Calculated properties

compound	symmetry	system	theory	result
W2C	P-31m	point defect O_i, energetically preferred site, O with 4 W and 3 C neighbors	r2SCAN	O vibrational energy ħω (lowest of three modes, frozen host lattice) 52 meV; energy quantum of the second-highest of the three localised oxygen vibrations with the host held fixed 55 meV; vibrational quantum hν of O in a rigid host (stiffest of three modes) 97 meV
Ti3SiC2	P63/mmc	diffusion of interstitial O, at the rate-limiting saddle point for three-dimensional migration, O adjacent to 1 C and 4 Ti, while at equilibrium O replaces one C and pushes it off its site	r2SCAN	lower O vibrational frequency ħω normal to the jump path in a rigid host lattice 78 meV; higher vibrational energy ħω of O perpendicular to the migration path (host atoms fixed) 86 meV
ZrN	Fm-3m	O migration by the interstitial mechanism, at the highest saddle for diffusion in three dimensions, O next to 4 Zr and 2 N, host N displaced off the lattice sites	r2SCAN	lower O vibrational frequency ħω normal to the jump path in a rigid host lattice 69 meV; higher vibrational energy ħω of O perpendicular to the migration path (host atoms fixed) 88 meV
TiC	Fm-3m	interstitial O, most stable site, O takes a site of C and pushes that atom out, O next to 6 Ti and 1 C, host C displaced off the lattice sites	r2SCAN	O vibrational energy ħω (lowest of three modes, frozen host lattice) 49 meV; energy quantum of the second-highest of the three localised oxygen vibrations with the host held fixed 49 meV; vibrational quantum hν of O in a rigid host (stiffest of three modes) 56 meV